Simulation summary

crystal  space group  functional  E_form [eV atom⁻¹]
monoclinic Sc3Te2S2  #12  DFT (r2SCAN)  -1.8